Computed values

| Formula | Space group | System | Functional | Remark | Result |
|---|---|---|---|---|---|
| Au3PdSb6 | P3m1 | - | MACE-MPA-0 (machine-learned potential) | - | formation energy -0.08 eV per atom |
| Au2F5Pd | C2/m | - | SevenNet-l3i5 (machine-learned potential) | doubtful: it relaxed to a cell whose proportions differ from the given one's by over 8%; without LO-TO splitting | top zone-centre optical mode 437 cm^-1 |
| Y3FeIn | Pm-3m | - | PET-OMat-S (machine-learned potential) | - | atomic volume 27.3 Å3/atom |
| V4RhPt | F-43m | - | GGA-PBEsol | - | electronic DOS in a window of about ±0.2 eV centered on the Fermi energy 0.920 states/eV per atom |
| TaMo2 | Fd-3m | on the lattice of TaCr2 | r2SCAN+rVV10 | - | electronic DOS in a window of about ±0.2 eV centered on the Fermi energy 1.067 states/eV per atom |
| BrPbSbSr | R3m | - | MS0 | - | hole effective mass mh* harmonically averaged over directions 0.497 m0; median ħω of optical transitions 3.494 eV |
| As2CoLa | P4/nmm | - | PBEsol+DMFT | - | maximum PM-phase persistent d-shell moment 0.385 μ_B; largest instantaneous d-shell moment m_inst 1.466 μ_B; effective mass enhancement 1.509 |
| ordered Si0.5Ge0.5 | P63mc | - | GGA-PBEsol | - | c33 184.0 GPa; c44 47.83 GPa; Poisson's ratio νH in the Hill approximation 0.215; Vickers hardness (empirical model) 8.643 GPa; longitudinal sound speed in the polycrystalline material 6.325 km s⁻¹; shear sound speed (polycrystalline) 3.811 km s⁻¹ |